DFT results

Calculations on InGaAl2O6 (Cm) with PBE yield a lattice constant a of 12.24 Å, a lattice constant b of 3.055 Å, a lattice constant c of 6.070 Å, a density of 5.070 g/cm³, a mean distance to the nearest neighbour of 1.891 Å and a β of the conventional cell of 105.1 °.
With PBE, we obtain for Na3CuBr4 (P-43m, #215) a lattice constant a of 6.378 Å, a density of 2.893 g/cm³ and a mean distance to the nearest neighbour of 2.638 Å.
Calculations on TaNbC2 (P4/mmm) (+1% biaxial strain in the (110) plane) with PBEsol yield a lattice constant a of 3.158 Å, a lattice constant c of 4.478 Å, a density of 11.08 g/cm³, a mean distance to the nearest neighbour of 2.217 Å, a shortest distance from C to its first shell of neighbours of 2.217 Å and a longest distance from C to its first shell of neighbours of 2.248 Å.
Calculations on C40 VSi2 (P6422, #181) with PBEsol yield a lattice constant a of 4.526 Å, a lattice constant c of 6.319 Å, a density of 4.760 g/cm³ and a mean distance to the nearest neighbour of 2.472 Å. As measured, VSi2 (P6422) has a = 4.6, c = 6.4 Å (hexagonal) and a density of 4.63 g/cm³ (C40).